Computed values

4H-SiC (space group P63mc), complex formed by interstitial C and vanadium replacing Si, 4H polytype, charge +1, spin 1, on the quasi-cubic site of Si, about C3v symmetry, nucleus: Si with 4 C at 1.85 to 1.90 Å, 3.21 Å from the atom with the most spin, mean of 6 alike; DD-PBE0 on HSE06 geometries (remark: the ground state is unsure; the isotropic part lacks core polarization); ²⁹Si isotropic hyperfine coupling constant: -7.45 MHz; anisotropic part b of the silicon-29 hyperfine interaction (where A∥ = a + 2b): -0.43 MHz